Computed values

Crystal, Space group, Theory, Remark, ΔE_f [eV/atom]
tetragonal Ag5Al2, I4/mmm, HSE06, -, -0.05
tetragonal MgCo4Ga3, P4/mmm, TM, doubtful: it includes the strain energy of another functional's geometry, -0.29
cubic ScPtCuGa, F-43m, PBEsol, -, -0.72
Hf4MnPd3, P4/mmm, BEEF-vdW, -, -0.52
TiCr2AlC2, P63/mmc, rVV10, doubtful: it includes the strain energy of another functional's geometry, -0.37
tetragonal Mg4Pt3In, P4/mmm, HSE06, doubtful: it includes the strain energy of another functional's geometry, -0.77
hexagonal Hf4GaC2Te, P-6m2, r2SCAN, -, -0.90
tetragonal HgFeRh4Al2, P4/mmm, r2SCAN+rVV10, -, -0.56
tetragonal Sc5PdSn4, P4/mmm, r2SCAN, -, -0.64
Hf2Cr2AlC3, P63/mmc, PBEsol, -, -0.50
monoclinic K2Li2HfSe4, C2/m, AM05, doubtful: it includes the strain energy of another functional's geometry, -1.28
hexagonal FePtAl, P63/mmc, HSE06, doubtful: it includes the strain energy of another functional's geometry, -0.75
Pd9CoSn2, P4/mmm, PBEsol, -, -0.31
rhombohedral NiSnCl6, R-3, r2SCAN, -, -1.00
hexagonal ZnIn2S4, P63mc, rev-vdW-DF2, -, -0.67
cubic SmCuO3, Pm-3m, PBEsol, -, -1.84